Calculated properties

With rev-vdW-DF2, we obtain for an ordered monolayer of the thiol C4H10S (R-SH → RS* + H*, R = butyl, H* on a surface anion) on bare monoclinic HfO₂(1̄11) substrate (surface density 2.29 molecules per nm², 1 in each cell) a number of gauche bonds in the tails of 0 per cell, a mean number of bonds to the surface of 2 per molecule and a mean bond length from the molecule's S to the surface's Hf of 2.72 Å.
Calculations on an ordered monolayer of the thiol C11H24S (R-SH → RS* + ½ H2, R = undecyl) on unmodified ruthenium (0001) (surface density 3.97 molecules per nm², 1 in each cell) with rev-vdW-DF2 yield a number of gauche bonds in the tails of 0 per cell, a mean number of bonds to the surface of 3 per molecule and a mean bond length from the molecule's S to the surface's Ru of 2.33 Å.